Computed values

- C on Ga's site with added H near the interface of Al2O3 on GaN(0001), 3.3 Å into the GaN from its (0001) gallium-face interface with Al₂O₃ (interface 1): TASK (remark: one site in one model; the passivant doesn't stay bonded at the defect; includes a wider rearrangement of the stack; involves a charge at which the stack's own anions bond to each other; the same calculation in HSE06 missed its lab check) (+4/+2) charge transition level above the VBM of GaN 0.05 eV